Computed values

1. hexagonal MoP (molybdenum phosphide) (space group P-6m2), Pd impurity, chemical potentials bounded by the elemental phases or spontaneous vacancy formation, competing compounds not considered: optB86b-vdW on r2SCAN geometries (remark: the same calculation in r2SCAN missed its lab check; this route is in doubt) equilibrium activation energy of diffusion by Mo vacancies, from its most stable site (Mo-rich) 5.94 eV, equilibrium activation energy of diffusion by Mo vacancies, from its most stable site (P-rich) 4.57 eV